DFT (LDA) predicts that Cs2Rb4Au6Sb3As [Pm] (remark: doubtful: it includes the strain energy of another functional's geometry) has a ΔE_mix vs. R3̄m CsRb₂Au₃Sb₂ and R3̄m CsRb₂Au₃As₂ of 3.925 meV/atom.